compound & symmetry & method & energy separation to the next valence band of the same spin [eV] \\
\hline
Mn3 O16 P4 Sn1 & No. 6 & r2SCAN+U & 1.27 \\